Calculated properties

crystal  case  functional  mean BEC of Gd [e]  mean BEC of Hf [e]  mean BEC of Zr [e]  mean BEC of Ti [e]  mean BEC of O [e]
gadolinium- and titanium-doped Pca2_1 Hf0.5Zr0.5O2 with the two dopants on 6.25% and 3.12% of the cation sites respectively and 1.56% of the O sites vacant for charge compensation  0 GPa, Zr15Hf14Gd2TiO63 quasirandom supercell, single configuration  r²SCAN+rVV10  4.07  5.23  5.33  4.90  -2.64